With DFT-PBEsol, we obtain for orthorhombic Ru2Mn2ScLuSi2Ge2 [C222] (1:1 superlattice) an average volume per atom of 15.7 Å^3/atom.

With DFT-PBEsol, we obtain for ZrTiTe2 [P-6m2] (4 + 4 superlattice) an average volume per atom of 21.9 Å^3/atom.

Calculations on TiRhCu [Cmcm] with DFT-PBEsol yield an average volume per atom of 13.5 Å^3/atom.

With DFT-r2SCAN, we obtain for monoclinic LaAlSe2 (lanthanum aluminum selenide) [Pm] an average volume per atom of 24.9 Å^3/atom.

With DFT-HSE06, we obtain for tetragonal Pd2CaGeSi [P4/nmm] an average volume per atom of 18.1 Å^3/atom.

Calculations on monoclinic HfZrTi2N4 (hafnium zirconium titanium nitride) [P2/m] with PET-MAD-S 1.6 (machine-learned potential) yield an average volume per atom of 10.7 Å^3/atom.

With DFT-r2SCAN, we obtain for monoclinic PdNiMgSrSi2 [P2/m] (1:1 superlattice) an average volume per atom of 18.4 Å^3/atom.

Calculations on Rb2SrCaP2 [P-4m2] with DFT-PBEsol yield an average volume per atom of 34.0 Å^3/atom.

Calculations on orthorhombic Ti3Nb3Si2 (titanium niobium silicide) [Pmm2] (1:1 superlattice) with DFT-r2SCAN yield an average volume per atom of 16.1 Å^3/atom.

Calculations on tetragonal Sc-Hf-Tl-In compound Sc4Hf2TlIn [P4/mmm] (3:3 superlattice) with DFT-PBEsol yield an average volume per atom of 22.1 Å^3/atom.

Calculations on hexagonal Ti4ZnGaN2 (titanium zinc gallium nitride) [P-6m2] (1:1 superlattice) with DFT-r2SCAN yield an average volume per atom of 13.0 Å^3/atom.

With DFT (LDA), we obtain for triclinic In2H2SeS [P1] (1:1 superlattice) (remark: doubtful: it relaxed to a cell whose proportions differ from the given one's by over 8%) an average volume per atom of 21.3 Å^3/atom.